Computed values

formula  case  method  remark  result
OH- and H-passivated Si(100)-2×1 (one of each per dimer, OH lining one side of the row and H the other)  O atom (in a molecule with no bond to the surface; bonded to H and C; donating an H bond to O) of intact adsorbed EtCOOH, coverage 0.85 per nm²  r²SCAN ΔSCF on r²SCAN+rVV10 geometries  not checked against measurements; the surface is metastable, as it has a lower form; at best metastable, as a reacted form is lower  core-level O 1s binding-energy shift (relative to O bonded to H and C in gaseous EtCOOH) -1.94 eV; initial-state part of the O 1s shift (relative to O bonded to H and C in gaseous EtCOOH) -0.18 eV; final-state (screening) part of the O 1s shift (relative to O bonded to H and C in gaseous EtCOOH) -1.76 eV
beta-Ga2O3 (010) (clean surface)  O atom (in OH; bonded to H, and to 2 Ga of the surface) of the adsorbed product of the step H2O → OH* + H* (H2O dissociates at a bond to H), coverage 0.73 per nm²  PBEsol ΔSCF on r²SCAN+rVV10 geometries  not checked against measurements; the surface is metastable, as it has a lower form; the product may have lower forms  O 1s CLS relative to O coordinated to 2 H in an isolated H2O molecule -1.61 eV
hydroxylated α-Al2O3(0001) (15.3 bridging OH/nm²)  surface O atom (bonded to 2 Al, and to Hf of the adsorbate; level with the adsorbate-free surface's top heavy atom; one of 3 alike) beside the adsorbed product of the step O-H* + (O)2HfCl2* → (O)3HfCl* + HCl (earlier: HfCl4 binds at O-H and loses Cl as HCl, then the grafted group loses Cl as HCl to another O-H), coverage 0.73 per nm²  r²SCAN ΔSCF on r²SCAN+rVV10 geometries  its lab check passed, but had no case like this; the product may have lower forms  EB(O 1s) − EB(substrate O 1s) 0.14 eV; O 1s core-level shift excluding final-state screening, relative to the same line of the substrate 0.20 eV; final-state term of ΔEB(O 1s) relative to the substrate peak -0.06 eV
amorphous In-Zn-O with In:Zn = 1:3  O atom (neighbours Zn at 1.97 Å (which has 4 O), Zn at 2.00 Å (4 O), Zn at 2.03 Å (4 O), Zn at 2.15 Å (4 O); 2.53 Å from the defect) at an O vacancy (charge +2; the missing O was bonded to 4 Zn; nearest metals Zn at 2.2 Å, Zn at 2.4 Å, Zn at 2.5 Å, Zn at 2.8 Å and Zn at 3.5 Å)  r²SCAN ΔSCF  not checked against measurements; a learned potential made the glass; without the cell's charged background, about 0.2 eV higher per unit of positive charge  ΔBE(O 1s) relative to the O mean in the defect-free film 0.58 eV
a-InGaZnO (In:Ga:Zn = 5:1:6)  O atom (neighbours Zn at 1.90 Å (which has 3 O), Zn at 1.95 Å (4 O), Zn at 1.98 Å (4 O), Zn at 2.09 Å (4 O); 2.61 Å from the defect) at an O vacancy (charge +2; the missing O was bonded to 2 In and 2 Zn; nearest metals Zn at 2.1 Å, In at 2.2 Å, In at 2.6 Å, Zn at 2.8 Å and Zn at 3.1 Å)  LAK ΔSCF on r²SCAN geometries  not checked against measurements; a learned potential made the glass; without the cell's charged background, about 0.2 eV higher per unit of positive charge  ΔBE(O 1s) relative to the O mean in the defect-free film 0.82 eV
amorphous Al2O3 on amorphous InGaZnO4  O atom (bonded to 3 Al at 1.77 to 1.98 Å; 2.1 Å from the defect's centre; 4.7 Å into the amorphous Al2O3 from the interface) at an O vacancy (charge +2; 4.3 Å into the amorphous Al2O3 from the interface) in a stack  r²SCAN ΔSCF on HSE06 geometries  atoms' shifts narrowly missed their lab check; one small model of the interface; includes a wider rearrangement of the stack  O 1s core-electron binding energy shift (ΔCEBE), zeroed at the interior average of the amorphous Al2O3 film without the defect 0.40 eV
a-InGaZnO (In:Ga:Zn = 1:4:1)  hydroxyl's O at interstitial H (charge -1; with two electrons trapped on metals)  HSE06 ΔSCF on r²SCAN geometries  a learned potential made the glass; without the cell's charged background, about 0.2 eV higher per unit of positive charge; some sites may ionize in a larger cell; some sites aren't minima in HSE06; most sites include a lasting rearrangement of the glass; most sites are probably less stable than at charge +1  mean shift in O 1s core-electron binding energy (ΔCEBE) across 34 sites, measured from the oxygen average in the defect-free film 0.98 eV; ΔBE(O 1s) relative to the O mean in the defect-free film (min of 34 sites) -0.32 eV; O 1s core-level binding energy shift relative to the O average in the defect-free film (maximum over 34 sites) 1.91 eV; O 1s BE shift vs. the defect-free film's O mean (average of the 7 sites with 2 Ga as bonded neighbors) 1.23 eV; site-averaged oxygen 1s core-electron binding energy shift (ΔCEBE) for the 7 sites bonded to 1 indium and 1 gallium atoms, relative to the oxygen mean in the defect-free film 0.87 eV; site-averaged oxygen 1s core-electron binding energy shift (ΔCEBE) for the 4 sites bonded to 1 indium and 2 gallium atoms, relative to the oxygen mean in the defect-free film 1.13 eV
amorphous InGa3Zn2O8 with an amorphous HfO2 overlayer  O atom (bonded to 1 H at 1.00 Å, 1 Ga at 1.87 Å and 1 In at 2.13 Å; bonded to the added H; 2.5 Å into the amorphous InGa3Zn2O8 from the interface) at a Ga vacancy with added H (charge -2; 3.0 Å into the amorphous InGa3Zn2O8 from the interface) in a stack  PBEsol ΔSCF on HSE06 geometries  atoms' shifts narrowly missed their lab check; one small model of the interface; includes a wider rearrangement of the stack; an unsure alignment  O 1s core-electron binding energy shift (ΔCEBE), zeroed at the interior average of the amorphous InGa3Zn2O8 film without the defect 0.68 eV; O 1s binding energy shift due to initial-state effects, relative to the line averaged over the interior of the amorphous InGa3Zn2O8 before the defect is introduced 0.12 eV; final-state term in ΔEB(O 1s), taking the interior mean of the defect-free amorphous InGa3Zn2O8 as zero 0.56 eV
amorphous In-Zn-O with In:Zn = 1:1  O atom (neighbours Zn at 1.93 Å (which has 4 O), Zn at 1.97 Å (4 O), In at 2.11 Å (6 O), Zn at 2.11 Å (4 O)), defect-free, quenched sample 5  r²SCAN ΔSCF  not checked against measurements; a learned potential made the glass  ΔBE(O 1s) relative to the O mean in the defect-free film 0.10 eV
monoclinic HfO2  tungsten at an interstitial site, charge +4, atom: O with 1 W at 2.17 Å, 3 Hf at 2.19 to 2.25 Å and 3 O at 2.41 to 2.63 Å, 2.2 Å from the defect  HSE06 ΔSCF on r²SCAN geometries  such values missed their lab check; the ground state's spin is unsure  O 1s XPS chemical shift vs. the equivalent site in the defect-free crystal 1.25 eV; O 1s core-level shift with respect to the site-averaged pristine bulk value 1.51 eV
antiferrodistortive SrTiO3  complex of hydrogen at an interstitial site and an oxygen-site vacancy, charge +1, on the O site with 2 Ti at 1.96 Å and 4 Sr at 2.67 to 2.85 Å, atom: O with 2 Ti at 1.85 to 2.02 Å and 4 Sr at 2.71 to 2.85 Å, 3.9 Å from the defect  r²SCAN ΔSCF  such values missed their lab check; the H fills the vacancy  O 1s XPS chemical shift vs. the equivalent site in the defect-free crystal 0.34 eV; O 1s core-level shift with respect to the site-averaged pristine bulk value 0.34 eV; initial-state contribution to the O 1s core-level shift relative to the same site in the perfect crystal 0.33 eV; final-state contribution to the O 1s core-level shift relative to the same site in the perfect crystal 0.01 eV
(0001)-oriented hexagonal La2O3 with a hydroxylated surface carrying 10.0 OH sites per nm²  surface O atom (bonded to H and 2 La, and to Al of the adsorbate; 0.2 Å above the adsorbate-free surface's top heavy atom) beside the adsorbed product of the step O-AlMeCl* + H2O → O-AlCl(OH)* + CH4 (earlier: AlMe2Cl monomer binds at O-H and loses Me as CH4), coverage 0.83 per nm²  HSE06 ΔSCF on r²SCAN+rVV10 geometries  its lab check passed, but had no case like this; one of several forms of this termination; the surface is metastable, as it has a lower form; the substrate's O line converged slowly; the product may have lower forms; a little less sure, as it converged slowly  EB(O 1s) − EB(substrate O 1s) 3.70 eV